Computed values

zinc-blende AlP (F-43m), interstitial Ar; DFT-r2SCAN; Bader charge of the Ar atom in charge state 0: -0.26 e